| Crystal | Symmetry | Method | Formation enthalpy [eV atom⁻¹] |
|---|---|---|---|
| orthorhombic SrPtO₃ | Pnma, orthorhombic | r2SCAN meta-GGA | -1.66 |